{"formula": "otherwise Cl-terminated Si(001)-(2×1)", "case": "reaction AsH3(g) → AsH2* + H* (dissociative adsorption) at the two atoms of one dimer (bare Si and bare Si), 2.36 nm² supercell", "xc": "HSE06-D3(BJ)//r2SCAN+rVV10", "remark": "not checked against measurements", "adsorption energy prior to reaction, negative for binding [eV]": -1.39, "reaction energy relative to the separated reactants [eV]": -2.76}